DFT results

DFT-PBEsol gives orthorhombic Y₂ScIn₂ [Immm] an electronic density of states near the Fermi level (within about 0.2 eV) of 1.101 states/eV per atom, a GH of 31.71 GPa, a Young's modulus (Voigt–Reuss–Hill average) of 81.33 GPa, a direction-averaged Drude plasma frequency of 2.743 eV, a direction-averaged ρλ of 18.37 10⁻¹⁶ Ω m² and a ν_VRH of 0.282.
WC predicts that tetragonal Ti₄IrAu [P4/mmm] has an electronic density of states near the Fermi level (within about 0.2 eV) of 0.500 states/eV per atom.